Calculated properties

Al6Ga4P5Sb5 [P1], neutral Sb monovacancy (site 3 of 5), 40 atoms/cell | TM (remark: doubtful) | M_tot per cell 0.111 Bohr magnetons | highest spin magnetic moment among all atomic sites 0.014 Bohr magnetons
HfO2 [Pmn2_1], (100)-oriented surface, d_slab = 3.4 Å | HSE12s | calculated lowest direct bandgap 5.896 eV; vs experiment: bulk HfO2 (phase not stated): smallest direct gap = 5.9 eV
CaAlF6 [Fm-3m], neutral F vacancy, 32-atom cell, from the pure elements | DFT (LDA) (remark: doubtful: it includes the strain energy of another functional's geometry) | formation energy 0.76 eV
FePd2SSe [Ima2] | DFT-PBEsol | average volume per atom 14.5 Å3/atom
Ag3BiTe4 [C2/m], neutral Te vacancy (next to 4 Ag and 2 Bi), 24-atom cell, from the pure elements | DFT-r2SCAN | formation energy 0.95 eV
Ba3NiO4 [R-3c], As-on-O substitution (next to 1 Ni), site fraction 1/16 | TM | calculated maximum gap around the Fermi energy 0.399 eV | calculated energy of the lowest unoccupied state relative to the highest occupied state 0.399 eV
ClHfS2Tl [P2_1/m], (010)-oriented surface, d_slab = 12.8 Å | DFT-HSE06 | average nearest-neighbour interatomic distance 2.532 Å | z_max − z_min of the slab's atomic positions 14.40 Å | minimum distance between any two atoms 2.316 Å
Hf3Si2 [P4/mbm] | MS0 | DOS near EF (about ±0.4 eV) 0.636 states/eV per atom
AsBa4Sb3Y4 [Amm2] | MACE-MPA-0 (machine-learned potential) | average volume per atom 35.1 Å3/atom
BrGaS [Pmn2_1], freestanding sheet, 2-layer-thick film | MACE-MPA-0+D3(BJ) (machine-learned potential) | cleaving energy 0.27 J m-2
Ba5In2Sn [Fmmm], Sb-on-Sn substitution, site fraction 1/4 | r2SCAN+SOC | DOS near EF (about ±0.4 eV) 0.942 states/eV per atom
Hf2TiSnS6Se2 [Cm] | rev-vdW-DF2 | DOS near EF (about ±0.4 eV) 0.205 states/eV per atom | formation energy referenced to the Pm phases of HfTiS3Se and HfSnS3Se 16.53 meV atom⁻¹
Ga3S4Tl [I422] | DFT-PBEsol | highest zone-center phonon frequency of the computed cell 375.1 1/cm
ScInMnSe3 [Cmcm], Hg substituting for In, 1 in 6 | DFT-PBEsol (remark: not the ground state) | DOS near EF (about ±0.4 eV) 0.312 states/eV per atom | spin polarization around the Fermi energy -21.45 % | M_tot per cell 27.49 Bohr magnetons | highest spin magnetic moment among all atomic sites 3.819 Bohr magnetons
PdYbZn [Pnma], (001)-oriented surface, d_slab = 3.9 Å | N12 (remark: doubtful) | DOS near EF (about ±0.2 eV) 0.469 states/eV per atom
AuCu3Pd [C2/c] | SevenNet-l3i5 (machine-learned potential) | minimum optical phonon frequency ω_min at the Γ point (imaginary modes negative) 38.35 1/cm